Within GLLB-SC, CsPO₂S [No. 2] is found to have a calculated difference between the direct and fundamental band gaps (GLLB-SC) of 0.00 eV.